formula	case	theory	mean Born effective charge of N (perpendicular to c) [e]	mean Born effective charge of N (along c) [e]
wurtzite AlN alloyed with Ca and Sn at 25% and 25% of the cation sites, respectively	fully relaxed, single Al$_{24}$Ca$_{12}$Sn$_{12}$N$_{48}$ SQS	r2SCAN+rVV10	-2.64	-2.75